Computed values

With r2SCAN with semicore states, we obtain for an O atom (bonded to 2 Ga and 1 Zn at 1.82 to 1.92 Å) in InGaZnO₄ in the amorphous phase (quenched structure 8, no defects) (remark: such values missed their lab check; a learned potential made the glass) a quadrupole coupling C_Q of ¹⁷O of 4.87 MHz. Calculations on an O atom (bonded to 2 In and 2 Zn; 2.70 Å from the defect) at an O vacancy holding one H (charge +1; as H on metal; the missing O was bonded to 3 In; nearest metals In at 2.1 Å, In at 2.1 Å, In at 2.6 Å, In at 3.3 Å and Zn at 3.5 Å) in non-crystalline In–Ga–Zn oxide with [In]:[Ga]:[Zn] = 2:1:2 with LAK on r2SCAN geometries (remark: such values missed their lab check; a learned potential made the glass) yield a quadrupole coupling C_Q of ¹⁷O of 1.54 MHz.